- Ta₃Nb₂Au intermetallic (Cmmm): GGA-PBEsol density of states within about 0.4 eV of the Fermi level 0.855 states/eV per atom, energy of mixing from Nb5Au and Ta5Au in the Cmmm structure -14.22 meV/atom
- ordered Hf₁.₅Ti₀.₅Pd (P4mm), neutral Pd monovacancy (V_{Pd}) (13-fold site), 24-atom supercell: HSE density of states within about 0.4 eV of the Fermi level 0.632 states/eV per atom
- Cu2Ag2Al3 (P1): SOGGA density of states within about 0.4 eV of the Fermi level 0.285 states/eV per atom, energy of mixing from Ag4Al3 and Cu4Al3 in the R3 structure 25.12 meV/atom
- strontium copper aluminum germanide Sr₂Cu₄AlGe₃ (P4̄m2), neutral Cu monovacancy (V_{Cu}) (site 2 of 3), 30-atom supercell: GGA-PBEsol density of states within about 0.4 eV of the Fermi level 0.441 states/eV per atom
- La2CuAl6Si4 (R-3m), Ca substituting for La, 1 in 8: HISS density of states within about 0.4 eV of the Fermi level 0.206 states/eV per atom
- Pt₁₂Pd₃Ga intermetallic (P4/mmm): r2SCAN+SOC density of states within about 0.4 eV of the Fermi level 1.138 states/eV per atom
- YPd₂Al intermetallic (P6₃/mmc), neutral Al-on-Y antisite defect (Al_{Y}), 32-atom supercell: rMS-RPBEl density of states within about 0.4 eV of the Fermi level 0.510 states/eV per atom
- cobalt nickel silver antimonide CoNiAgSb₄ (C2/m): GGA-PBEsol density of states within about 0.4 eV of the Fermi level 0.536 states/eV per atom, energy of mixing from Co2AgSb4 and Ni2AgSb4 in the R-3m structure 11.38 meV/atom